ZrTi2Fe3 [P4/mmm] | SevenNet-l3i5 (machine-learned potential) | modulus of rigidity (Hill average): 45.99 GPa | Hill-averaged Young's modulus: 126.1 GPa | elastic stiffness coefficient c11: 260.2 GPa | elastic stiffness coefficient c12: 100.0 GPa | elastic stiffness coefficient c13: 118.8 GPa | elastic stiffness coefficient c33: 272.5 GPa
Pd3Zr [I4/mmm, no. 139], (100)-oriented surface, 7.9 Å thick film | r2SCAN | mean nearest-neighbour distance: 2.743 angstrom | slab thickness d between the centres of the outermost atoms: 5.963 angstrom | shortest interatomic distance: 2.718 angstrom
ordered Ca3Ga0.5Al0.5 [I4/mmm, no. 139] | MACE-MPA-0 (machine-learned potential) | incompressibility: 22 GPa
IrRuBaGe2 [I-4m2, no. 119], neutral ruthenium monovacancy, supercell of 25 atoms | PBEsol | N(E) within ~0.4 eV of EF: 0.431 states/eV per atom
zinc-blende GaSb, antimony-site chlorine, 1-in-16 replacement | PBEsol | calculated gap between the highest occupied and lowest unoccupied levels: 0.000 eV
Co2YSi2 [I4/mmm, no. 139], (100)-oriented surface, 3.8 Å thick film | r2SCAN | mean nearest-neighbour distance: 2.337 angstrom | slab thickness d between the centres of the outermost atoms: 2.420 angstrom | shortest interatomic distance: 2.253 angstrom
IrBa2O4 [I4/mmm, no. 139] | rSCAN | N(E) within ~0.4 eV of EF: 0.468 states/eV per atom
Ti4BN2 [Cmcm], As substituting for N, 1 in 12 | HSE06 | N(E) within ~0.4 eV of EF: 0.307 states/eV per atom